Computed values

| Compound | Space group | Case | Functional | Remark | Result |
|---|---|---|---|---|---|
| bixbyite In2O3 | Ia-3 | C on O's site next to N on O's site, charge +3 | r2SCAN | - | atoms-in-molecules (AIM) charge of one indium atom 3.4 Å from the defect's center 1.90 e; atoms-in-molecules (AIM) charge of one oxygen atom 3.5 Å from the defect's center -1.27 e; atoms-in-molecules (AIM) charge of one indium atom 3.6 Å from the defect's center 1.84 e; atoms-in-molecules (AIM) charge of one oxygen atom 3.8 Å from the defect's center -1.27 e; q_Bader(In) for one atom 4.0 Å from the defect center (lower of 2 distinct values at this distance) 1.66 e; net Bader charge of one indium atom located 4.0 Å from the center of the defect, for the higher-valued of 2 kinds of site there 1.92 e |
| amorphous InGaZnO4 with 6.9 OH per nm² | - | surface In atom (bonded to 4 O, and to Cl of the adsorbate; 1.3 Å below the adsorbate-free surface's top heavy atom) beside intact adsorbed TiCl4, coverage 0.86 per nm² | r²SCAN on r²SCAN+rVV10 geometries | one small patch, and a learned potential made the glass; the surface is metastable, as it has a lower form; a bond of the surface opens | ground-state QTAIM charge of In 1.90 e; Bader atomic charge q(In) in the core-hole final state, hole charge counted 2.31 e |